Calculated properties

[PBE] (100)-oriented WRuO4 surface [Cmmm, orthorhombic], 6.8 Å thick film: E_vac − EF = 5.60 eV